Simulation summary

Formula	System	Theory	Remark	Result
CoSi$_2$(110) slab with one Ga atom substituted at the Co site 1.9 Å below its Co/Si-terminated surface	-	rev-vdW-DF2	this method missed its lab check on pure metals; metastable, as a structure with a displaced host atom lies lower	E$_f$(Ga_Co) vs. GaH$_3$(g) − 3/2 H$_2$(g) and FM solid Co 0.66 eV; energy change on moving the impurity to this site from an equivalent site 3.8 Å below the surface -0.20 eV
ferromagnetic Ni(100) with one Ni atom at a depth of 1.7 Å replaced by Mg	-	r2SCAN+rVV10 on rescaled rev-vdW-DF2 geometries	the same calculation in rev-vdW-DF2 missed its lab check on pure metals	Mg_Ni defect formation energy (μ_Mg from solid Mg, μ_Ni from ferromagnetic bulk Ni) 0.10 eV; energy change on moving the impurity to this site from an equivalent site 5.2 Å below the surface 0.04 eV
scandium substituted for one ruthenium atom 2.2 Å beneath the CsCl-type RuSi(110) surface terminated by both ruthenium and silicon	-	RPBE on rescaled rev-vdW-DF2 geometries	the same calculation in rev-vdW-DF2 missed its lab check on pure metals	energy to replace one ruthenium atom with scandium using the elemental solids as reservoirs 0.80 eV; energy change on moving the impurity to this site from an equivalent site 4.2 Å below the surface -0.61 eV
Ta substituted at the Ru position in non-crystalline Ru$_{72}$B$_{28}$	mean over sites	r2SCAN meta-GGA	not checked against measurements; a learned potential made the glass	E$_{sub}$ with μ_Ta and μ_Ru set to the bulk elements -1.12 eV
one palladium atom incorporated on the rhodium sublattice of RhAl at 4.3 Å below the Al/Rh-terminated (110) face	-	RPBE on rescaled rev-vdW-DF2 geometries	the same calculation in rev-vdW-DF2 missed its lab check on pure metals	energy to replace one rhodium atom with palladium using the elemental solids as reservoirs 0.58 eV
Rh substituting for one Ru atom in the outermost plane of stepped Ru(10-15)	-	r2SCAN+rVV10 on rescaled rev-vdW-DF2 geometries	the same calculation in rev-vdW-DF2 missed its lab check on pure metals	energy to replace one ruthenium atom with rhodium using the elemental solids as reservoirs -0.44 eV; energy change on moving the impurity to this site from an equivalent site 3.9 Å below the surface -0.42 eV
Pt substituted at the W position in non-crystalline W$_4$N	mean over sites	r2SCAN meta-GGA	not checked against measurements; a learned potential made the glass	E$_{sub}$ with μ_Pt and μ_W set to the bulk elements -0.34 eV
In in place of one Sc atom in the top plane of the Sc-terminated ScSi(010) surface	axes c < a < b, In relaxes off the site	r2SCAN+rVV10 on rescaled rev-vdW-DF2 geometries	the same calculation in rev-vdW-DF2 missed its lab check on pure metals; run without spin, though it may be magnetic	formation energy of substitutional In at the Sc site relative to InH$_3$(g) − 3/2 H$_2$(g) and Sc(s) -0.09 eV; energy change on moving the impurity to this site from an equivalent site 4.8 Å below the surface -1.00 eV
IrSi(011) slab with one Zr atom substituted at the Ir site 0.6 Å below its Si-terminated surface	axes b < a < c, Zr relaxes off the site	BEEF-vdW on rescaled rev-vdW-DF2 geometries	the same calculation in rev-vdW-DF2 missed its lab check on pure metals	energy to replace one iridium atom with zirconium using the elemental solids as reservoirs 0.14 eV
Zn in place of one N atom 4.8 Å below the N-terminated ε-TaN(10-11) surface	-	r2SCAN+rVV10 on rescaled rev-vdW-DF2 geometries	the same calculation in rev-vdW-DF2 missed its lab check on pure metals	substitutional formation energy of Zn on the N site relative to bulk Zn and NH$_3$(g) − 3/2 H$_2$ 7.73 eV
B substituted at the Ti position in non-crystalline TiB$_2$	mean over sites	r2SCAN meta-GGA	not checked against measurements; a learned potential made the glass	E$_{sub}$ with μ_B and μ_Ti set to the bulk elements 3.68 eV
S in place of one Mo atom 4.6 Å below the Si-terminated hexagonal MoSi2(10-11) surface	S relaxes off the site	BEEF-vdW on rescaled rev-vdW-DF2 geometries	the same calculation in rev-vdW-DF2 missed its lab check on pure metals	S_Mo defect formation energy with chemical potentials from gas-phase H$_2$S minus H$_2$ for S and the elemental solid for Mo 4.22 eV
Pd substituted at the W position in non-crystalline Ni$_{55}$W$_{45}$	mean over sites	RPBE on r2SCAN geometries	not checked against measurements; a learned potential made the glass; only 1 site gave a value	E$_{sub}$ with μ_Pd and μ_W set to the bulk elements 0.28 eV
Ge substituted at the W position in non-crystalline W$_{64}$B$_{20}$N$_{16}$	mean over sites	RPBE on r2SCAN geometries	not checked against measurements; a learned potential made the glass	E$_{sub}$ with μ_Ge and μ_W set to the bulk elements 1.26 eV
single substitutional Ir impurity in the surface plane of Rh(100)	-	BEEF-vdW on rescaled rev-vdW-DF2 geometries	the same calculation in rev-vdW-DF2 missed its lab check on pure metals	energy to replace one rhodium atom with iridium using the elemental solids as reservoirs 0.24 eV; energy change on moving the impurity to this site from an equivalent site 3.7 Å below the surface 0.28 eV
Sc_Ti in TiSi$_2$(111) (C54 phase, Si-terminated, site depth 1.0 Å)	axes a < b < c	r2SCAN+rVV10 on rescaled rev-vdW-DF2 geometries	the same calculation in rev-vdW-DF2 missed its lab check on pure metals; the clean surface is partly reconstructed	energy to replace one titanium atom with scandium using the elemental solids as reservoirs 0.13 eV; energy change on moving the impurity to this site from an equivalent site 4.7 Å below the surface -0.65 eV
Nb-substituted TaSi$_2$(10-12) (Si-terminated, one Si → Nb, site depth 4.2 Å)	-	RPBE on rescaled rev-vdW-DF2 geometries	the same calculation in rev-vdW-DF2 missed its lab check on pure metals	energy to replace one silicon atom with niobium using the elemental solids as reservoirs 1.80 eV
Ti$_5$Si$_3$(0001) slab with one Ga atom substituted at the Si site 5.1 Å below its Si/Ti-terminated surface	-	r2SCAN+rVV10 on rescaled rev-vdW-DF2 geometries	the same calculation in rev-vdW-DF2 missed its lab check on pure metals; the slab may have a lower magnetic state	formation energy of substitutional Ga at the Si site relative to GaH$_3$(g) − 3/2 H$_2$(g) and Si(s) -0.75 eV
Rh in place of one W atom in the top plane of the W(100) surface	-	BEEF-vdW on rescaled rev-vdW-DF2 geometries	the same calculation in rev-vdW-DF2 missed its lab check on pure metals; a whole plane shifted sideways, so it may depend on the slab's size	energy to replace one tungsten atom with rhodium using the elemental solids as reservoirs -1.28 eV; energy change on moving the impurity to this site from an equivalent site 4.6 Å below the surface -2.01 eV
NbSi$_2$(10-12) slab with one Ir atom substituted at the Nb site 4.1 Å below its Si-terminated surface	-	RPBE on rescaled rev-vdW-DF2 geometries	the same calculation in rev-vdW-DF2 missed its lab check on pure metals	energy to replace one niobium atom with iridium using the elemental solids as reservoirs 0.96 eV
NiSi(010) slab with one Nb atom substituted at the Ni site 3.3 Å below its Ni/Si-terminated surface	axes b < a < c	r2SCAN+rVV10 on rescaled rev-vdW-DF2 geometries	the same calculation in rev-vdW-DF2 missed its lab check on pure metals	Nb_Ni defect formation energy (μ_Nb from solid Nb, μ_Ni from ferromagnetic bulk Ni) 1.93 eV; energy change on moving the impurity to this site from an equivalent site 5.0 Å below the surface -0.20 eV
Zr substituted at the Ni position in non-crystalline Ni$_{50}$Ta$_{50}$	mean over sites	r2SCAN meta-GGA	not checked against measurements; a learned potential made the glass; only 2 sites gave a value	E$_{sub}$ with μ_Zr and μ_Ni set to the bulk elements 1.29 eV
Sb substituted at the Cu position in non-crystalline Cu$_{50}$Zr$_{50}$	mean over sites	RPBE on r2SCAN geometries	not checked against measurements; a learned potential made the glass	E$_{sub}$ with μ_Sb and μ_Cu set to the bulk elements -0.70 eV
TiSi(210) slab with one H atom substituted at the Si site 3.4 Å below its Si/Ti-terminated surface	axes b < c < a, H sits at the side of the vacancy, whose formation is included	BEEF-vdW on rescaled rev-vdW-DF2 geometries	the same calculation in rev-vdW-DF2 missed its lab check on pure metals	H-for-Si substitution energy vs. ½ H$_2$(g) and bulk Si 1.94 eV; energy change on moving the impurity to this site from an equivalent site 5.0 Å below the surface -0.06 eV
Be substituted at the Zr position in non-crystalline Ni$_{50}$Zr$_{50}$	mean over sites	RPBE on r2SCAN geometries	not checked against measurements; a learned potential made the glass; only 2 sites gave a value	E$_{sub}$ with μ_Be and μ_Zr set to the bulk elements 0.53 eV
Mo-substituted NiAl(100) (Al-terminated, one Al → Mo, site depth 5.7 Å)	-	RPBE on rescaled rev-vdW-DF2 geometries	the same calculation in rev-vdW-DF2 missed its lab check on pure metals; the clean slab may be magnetic	energy to replace one aluminum atom with molybdenum using the elemental solids as reservoirs 2.30 eV
Bi substituted at the Ru position in non-crystalline Ru$_{72}$B$_{28}$	mean over sites	PBEsol on r2SCAN geometries	not checked against measurements; a learned potential made the glass	E$_{sub}$ with μ_Bi and μ_Ru set to the bulk elements 2.03 eV
Y substituted at the Ti position in non-crystalline Ti$_{35}$Al$_{15}$N$_{50}$	mean over sites	r2SCAN meta-GGA	not checked against measurements; a learned potential made the glass	E$_{sub}$ with μ_Y and μ_Ti set to the bulk elements 0.07 eV
La substituted at the Ta position in non-crystalline Ta$_{50}$N$_{32}$O$_{18}$	mean over sites	PBEsol on r2SCAN geometries	not checked against measurements; a learned potential made the glass	E$_{sub}$ with μ_La and μ_Ta set to the bulk elements 1.12 eV
Y substituted at the W position in non-crystalline W$_2$C	mean over sites	r2SCAN meta-GGA	not checked against measurements; a learned potential made the glass	E$_{sub}$ with μ_Y and μ_W set to the bulk elements -0.14 eV
Sn in place of one Ti atom 4.2 Å below the TiN(100) surface	-	rev-vdW-DF2	this method missed its lab check on pure metals	substitutional defect formation energy with chemical potentials from solid α-Sn and solid Ti 7.05 eV
substitutional Ni impurity at a lattice site 3.0 Å beneath the (100) surface of Mo	-	BEEF-vdW on rescaled rev-vdW-DF2 geometries	the same calculation in rev-vdW-DF2 missed its lab check on pure metals	substitutional formation energy referenced to ferromagnetic solid Ni and to solid Mo 0.88 eV